Computed values

HSE06 hybrid DFT predicts that a neutral V_{Y} center in YGaSe2 (space group R-3m) (28-atom cell) has a calculated electronic gap between occupied and empty levels of 0.000 eV.

HSE06 hybrid DFT predicts that a Cr_{Mg} center in NiAs-type magnesium telluride (space group P63/mmc) (1 in 24) has a calculated electronic gap between occupied and empty levels of 1.232 eV, a total spin moment per cell of 4 μB and a maximum site-projected spin moment of 3.744 μB.

r2SCAN meta-GGA gives Te substituting for Se in stannite Cu2HgSnSe4 (space group I-42m) (1 in 16) a calculated electronic gap between occupied and empty levels of 0.000 eV.

HISS gives a Te_{Br} center (site 2 of 2) in RbK2SbBr6 (space group R3) (1 in 18) a calculated electronic gap between occupied and empty levels of 1.794 eV, a total spin moment per cell of 1 μB and a maximum site-projected spin moment of 0.547 μB.

DD-r2SCANH gives Nb substituting for Si (site 2 of 2) in Y2Si2O7 (space group P21/m) (1 in 8) a calculated electronic gap between occupied and empty levels of 4.225 eV, a total spin moment per cell of 1 μB and a maximum site-projected spin moment of 0.389 μB.

HSE06 hybrid DFT predicts that a Dy_{Lu} center in lutetium stannate (space group Fd-3m) (1 in 8) has a calculated electronic gap between occupied and empty levels of 4.386 eV, a total spin moment per cell of 5 μB and a maximum site-projected spin moment of 4.909 μB.

r2SCAN meta-GGA predicts that NpAl3 (space group Pm-3m) has a calculated electronic gap between occupied and empty levels of 0.000 eV.

optB88-vdW predicts that a Ga_{In} center (site 4 of 4) in In4AlAsSb4 (space group P1) (1 in 12) has a calculated electronic gap between occupied and empty levels of 0.000 eV.

r2SCAN meta-GGA predicts that an Au_{Mg} center in trirutile-type MgBi2O6 (1 in 4) has a calculated electronic gap between occupied and empty levels of 0.000 eV.

HSE06 hybrid DFT predicts that a Ru_{Ga} center (site 2 of 3) in In5Ga3P4As4 (space group Cm) (1 in 6) has a calculated electronic gap between occupied and empty levels of 0.000 eV.

HSE06 hybrid DFT predicts that a neutral Ag interstitial in AuAg5Te8 (space group I-4) (28-atom cell) has a calculated electronic gap between occupied and empty levels of 0.000 eV.

AM05 gives a Bi_{Ge} center in chalcopyrite zinc germanium arsenide (space group I-42d) (1 in 8) a calculated electronic gap between occupied and empty levels of 0.000 eV.

DFT-LDA gives an Ag_{Te} center (site 3 of 3) in monoclinic arsenic tritelluride (1 in 18) a calculated electronic gap between occupied and empty levels of 0.000 eV.

DFT (PBEsol) gives Hf substituting for W in hexagonal WO3 (space group P6/mmm) (11.1% Hf) a calculated electronic gap between occupied and empty levels of 0.000 eV.

HSE12 predicts that a S_{O} center (4-fold site) in Cu2WO5 (space group C2/m) (1 in 20) has a calculated electronic gap between occupied and empty levels of 3.204 eV, a total spin moment per cell of 8 μB and a maximum site-projected spin moment of 0.796 μB.

HSE06 hybrid DFT gives a neutral V_{N} center (site 1 of 3) in Ga2AlN3 (space group P-4m2) (48-atom cell) a calculated electronic gap between occupied and empty levels of 0.000 eV and a maximum site-projected spin moment of 0.046 μB.

TPSS gives a neutral V_{Ge} center (site 4 of 9) in Sn3Ge9Si2 (space group P1) (28-atom cell) a calculated electronic gap between occupied and empty levels of 0.000 eV.

DFT (PBEsol) predicts that Ge4Sb4S5Te5 (space group P1) has a calculated electronic gap between occupied and empty levels of 0.000 eV.

DFT-LDA gives a Ru_{Sn} center in NaCl-type tin monoselenide (1 in 16) a calculated electronic gap between occupied and empty levels of 0.000 eV.

mBEEF gives a neutral H_{i} center in Ga5AlSb6 (space group Pmm2) (24-atom cell) a calculated electronic gap between occupied and empty levels of 0.000 eV.

HSE06 hybrid DFT predicts that a neutral V_{Sb} center (site 2 of 6) in InGa6AsSb6 (space group P1) (42-atom cell) has a calculated electronic gap between occupied and empty levels of 0.000 eV.

r2SCAN meta-GGA predicts that a neutral Si vacancy (next to 1 C) in Sn2Si2CGe3 (space group Cmm2) (32-atom cell) has a calculated electronic gap between occupied and empty levels of 0.000 eV.

PBEsol+D3(BJ) gives Sn substituting for In in InAl4BAs6 (space group P3m1) (1 in 4) a calculated electronic gap between occupied and empty levels of 0.000 eV.

r2SCAN meta-GGA gives a neutral v_{Te} center (site 4 of 4) in Mo2VReTe8 (space group Imm2) (24-atom cell) (remark: doubtful: the moment doesn't fit the electron count, so bands are partly filled on this k-mesh) a calculated electronic gap between occupied and empty levels of 0.000 eV.